r2SCAN run on Sr4CuFe3O12 (Im-3m) finished: B0 = 162 GPa